DFT results

Calculations on TiMo3As4 (space group Pm) with r2SCAN meta-GGA yield a reflectivity at 450 nm of 47 %, a reflectivity at 550 nm of 46 %, a reflectivity at 633 nm of 50 % and a reflectivity at 650 nm of 50 %.
Calculations on the iron cobalt zinc germanide FeCoZnGe (space group No. 119) with r2SCAN meta-GGA yield a reflectivity at 450 nm of 46 %, a reflectivity at 550 nm of 50 %, a reflectivity at 633 nm of 54 % and a reflectivity at 650 nm of 55 %.
With r2SCAN meta-GGA, we obtain for the Cr-Mn-Fe compound Cr$_{2}$MnFe (space group No. 47) a reflectivity at 450 nm of 56 %, a reflectivity at 550 nm of 53 %, a reflectivity at 633 nm of 52 % and a reflectivity at 650 nm of 52 %.
Calculations on the yttrium palladium germanide YPdGe$_{2}$ (space group No. 166) with r2SCAN meta-GGA yield a reflectivity at 450 nm of 47 %, a reflectivity at 550 nm of 49 %, a reflectivity at 633 nm of 50 % and a reflectivity at 650 nm of 49 %.
With r2SCAN meta-GGA, we obtain for the Y-Zn-In compound YZn$_{2}$In$_{2}$ (space group No. 139) a reflectivity at 450 nm of 61 %, a reflectivity at 550 nm of 59 %, a reflectivity at 633 nm of 58 % and a reflectivity at 650 nm of 57 %.
Calculations on the Sr-Mg-Zn compound Sr$_{3}$Mg$_{2}$Zn$_{4}$ (space group No. 12) with r2SCAN meta-GGA yield a reflectivity at 450 nm of 62 %, a reflectivity at 550 nm of 72 %, a reflectivity at 633 nm of 69 % and a reflectivity at 650 nm of 69 %.
Calculations on RbCH$_{4}$ (space group No. 62) with r2SCAN+rVV10 yield a reflectivity at 450 nm of 16 %, a reflectivity at 550 nm of 65 %, a reflectivity at 633 nm of 81 % and a reflectivity at 650 nm of 82 %.
With r2SCAN meta-GGA, we obtain for the Ce-Cu-Ga compound CeCuGa$_{3}$ (space group No. 107) a reflectivity at 450 nm of 55 %, a reflectivity at 550 nm of 56 %, a reflectivity at 633 nm of 58 % and a reflectivity at 650 nm of 58 %.
With r2SCAN meta-GGA, we obtain for the Sr-Zn-In compound Sr$_{4}$ZnIn$_{3}$ (space group No. 123) a reflectivity at 450 nm of 61 %, a reflectivity at 550 nm of 60 %, a reflectivity at 633 nm of 61 % and a reflectivity at 650 nm of 62 %.
With r2SCAN meta-GGA, we obtain for LaMoPO (space group No. 129) a reflectivity at 450 nm of 37 %, a reflectivity at 550 nm of 45 %, a reflectivity at 633 nm of 44 % and a reflectivity at 650 nm of 43 %.
Calculations on the Ba-Sr-In compound Ba$_{3}$Sr$_{2}$In$_{4}$ (space group No. 164) with r2SCAN meta-GGA yield a reflectivity at 450 nm of 51 %, a reflectivity at 550 nm of 60 %, a reflectivity at 633 nm of 59 % and a reflectivity at 650 nm of 59 %.
Calculations on the Pt-Ga compound Pt$_{3}$Ga$_{7}$ (space group No. 229) with r2SCAN meta-GGA yield a reflectivity at 450 nm of 49 %, a reflectivity at 550 nm of 55 %, a reflectivity at 633 nm of 56 % and a reflectivity at 650 nm of 56 %.
Calculations on the La-Ag-Sn compound LaAgSn (space group No. 62) with r2SCAN meta-GGA yield a reflectivity at 450 nm of 49 %, a reflectivity at 550 nm of 49 %, a reflectivity at 633 nm of 49 % and a reflectivity at 650 nm of 49 %.
Calculations on the Zn-Ga-Al compound ZnGa$_{5}$Al$_{4}$ (space group No. 79) with r2SCAN meta-GGA yield a reflectivity at 450 nm of 86 %, a reflectivity at 550 nm of 87 %, a reflectivity at 633 nm of 87 % and a reflectivity at 650 nm of 87 %.
With r2SCAN meta-GGA, we obtain for the In-Sn compound InSn (space group No. 123) a reflectivity at 450 nm of 88 %, a reflectivity at 550 nm of 88 %, a reflectivity at 633 nm of 87 % and a reflectivity at 650 nm of 86 %.
Calculations on the Li-Hg-Ga compound Li$_{8}$HgGa$_{2}$ (space group No. 166) with r2SCAN meta-GGA yield a reflectivity at 450 nm of 36 %, a reflectivity at 550 nm of 82 %, a reflectivity at 633 nm of 84 % and a reflectivity at 650 nm of 84 %.